HSE06 ΔSCF on r2SCAN+rVV10 geometries gives a surface Hf atom (bonded to 6 O, and to Cl of the adsorbate; 1.1 Å below the adsorbate-free surface's top heavy atom; Hf-O 1.96 to 2.26 Å, Hf-adsorbate Cl 2.83 Å) beside intact adsorbed SiCl4 on hydroxylated monoclinic HfO2(001) surface (7.6 bridging OH/nm²) (areal coverage of 0.95 per square nanometer) (remark: its lab check passed, but had no case like this; less sure for a transition metal in a compound) a Hf 4f7/2 BE shift from the substrate signal of 0.01 eV.